Calculated properties

- Li2AgAuTiS4 (space group I222): SG4 (remark: doubtful: it includes the strain energy of another functional's geometry) energy of mixing from Li2Ag2TiS4 and Li2Au2TiS4 in the I-42m structure -0.434 meV/atom